First-principles data

At the r²SCAN level, P substituting for S (site 5 of 5) in Mg2Pb5S5Se2 (Cm) (1 in 15) shows an a of 7.077 Å, a b-axis length of 4.086 Å, a c lattice constant of 24.11 Å, a mean dopant–neighbour distance over the 6 closest atoms of 2.811 Å and a volumetric strain based on volume per atom of -0.222 %.
At the SevenNet-l3i5 (machine-learned potential) level, CaNi2P4 (#70) shows an incompressibility of 101 GPa.
At the r²SCAN level, BaPtZnIn (#160) shows a mean density of states in a window of roughly ±0.2 eV centred on E_F of 0.435 states/eV per atom and an average Fermi velocity of 5.106 10⁵ m/s.
At the HSE level, a neutral native antimony interstitial in KCdSbCl6 (#149) (27 atoms per supercell, pure elements as reference) shows an E_f of 1.98 eV.
According to r2SCAN+rVV10, an iron substitutional on palladium (site 2 of 3) in vysotskite (PdS) (#84) (site fraction 1/16) (remark: doubtful: the run may have ended in a false, metastable or unconverged electronic or spin state) has a total spin moment per cell of 2.074 Bohr magnetons and a maximum atom-resolved spin moment of 2.236 Bohr magnetons.
According to HSE, Ba4In4As3P (#6) (remark: doubtful: it includes the strain energy of another functional's geometry) has an energy of mixing ΔE_mix (reference states: BaInP and BaInAs, both in space group Pnma) of 1.377 meV/atom.
At the r2SCAN+D3(BJ)-ATM level, the neutral iridium vacancy (site 2 of 3) in W2Ru3Ir3 (#6) (32 atoms per supercell, pure elements as reference) (remark: doubtful: it includes the strain energy of another functional's geometry) shows an E_f of 3.80 eV.
At the LDA level, a (11-20)-cut slab of YTlGeBr6 (~14 Å thick, indexed on the ordered crystal's axes, outermost Br replaced by I) shows a CBM depth below vacuum of 3.60 eV.
According to r²SCAN, Ta4Nb2Al7 (#160) has a ρ_calc of 8.693 g/cc, a mean nearest-neighbour (NN) spacing of 2.633 Å, an a of 5.130 Å, a c lattice constant of 27.62 Å, a mean interatomic distance between tantalum and its 8 nearest neighbouring atoms of 2.862 Å and a mean interatomic distance between niobium and its 8 nearest neighbouring atoms of 2.943 Å.
According to HSE, a neutral Mg vacancy in MgIn2Se4 (Fd-3m) (28-atom cell) (remark: doubtful: the run may have ended in a false, metastable or unconverged electronic or spin state) has a calculated width of the largest electronic gap close to E_F of 1.762 eV and a calculated energy gap between occupied and unoccupied states of 0.000 eV.
At the rVV10 level, a two-dimensional crystal of HfZrS3Se (#12) (number of layers: 1) shows a hole effective mass (harmonic mean over directions) of 0.232 m₀.
At the GGA-PBEsol level, Y substituting for Zr (site 3 of 3) in Zr5Ru (P4/mmm) (1 in 20) shows a mean density of states in a window of roughly ±0.4 eV centred on E_F of 1.119 states/eV per atom.